Relaxed structures from a DFT study of a free-standing 1.12 nm thick (110) film of Mo3Si (Pm-3n); 13 atomic layers, both faces Si-terminated

They can include metastable forms, forms that only their symmetry keeps from distorting, and reference structures, such as a clean host or a free molecule. Many lattices were held, and may come from another functional.

A film (18 Mo and 8 Si atoms), relaxed in PBEsol:
26
Lattice="4.8891 0 0 0 6.9143 0 0 0 25.4" pbc="T T F"
Si 0 0.077 7.799
Si 2.445 3.38 7.799
Mo 2.445 0.793 8.362
Mo 0 2.664 8.362
Mo 1.222 5.186 9.298
Mo 3.667 5.186 9.298
Mo 0 0.958 10.146
Mo 2.445 2.499 10.146
Si 0 3.466 10.978
Si 2.445 6.905 10.978
Mo 2.445 4.322 11.853
Mo 0 6.049 11.853
Mo 1.222 1.729 12.7
Mo 3.667 1.729 12.7
Mo 0 4.322 13.547
Mo 2.445 6.049 13.547
Si 2.445 3.466 14.422
Si 0 6.905 14.422
Mo 2.445 0.958 15.254
Mo 0 2.499 15.254
Mo 1.222 5.186 16.102
Mo 3.667 5.186 16.102
Mo 0 0.793 17.038
Mo 2.445 2.664 17.038
Si 2.445 0.077 17.601
Si 0 3.38 17.601

A film (18 Mo and 8 Si atoms), relaxed in r2SCAN:
26
Lattice="4.8891 0 0 0 6.9143 0 0 0 25.4" pbc="T T F"
Si 0 0.078 7.755
Si 2.445 3.38 7.755
Mo 2.445 0.79 8.309
Mo 0 2.667 8.309
Mo 1.222 5.186 9.266
Mo 3.667 5.186 9.266
Mo 0 0.96 10.115
Mo 2.445 2.497 10.115
Si 0 3.463 10.966
Si 2.445 6.909 10.966
Mo 2.445 4.325 11.843
Mo 0 6.047 11.843
Mo 1.222 1.729 12.7
Mo 3.667 1.729 12.7
Mo 0 4.325 13.557
Mo 2.445 6.047 13.557
Si 2.445 3.463 14.434
Si 0 6.909 14.434
Mo 2.445 0.96 15.285
Mo 0 2.497 15.285
Mo 1.222 5.186 16.134
Mo 3.667 5.186 16.134
Mo 0 0.79 17.091
Mo 2.445 2.667 17.091
Si 2.445 0.078 17.645
Si 0 3.38 17.645
